AgCd2GaSe4 in Cm
functional: LAK
remark: doubtful: it includes the strain energy of another functional's geometry
E_f: -0.65 eV per atom

BaPO3 in Fm-3m
functional: v2-sregTM
hole eff. mass (directional harmonic avg.): 0.824 m_e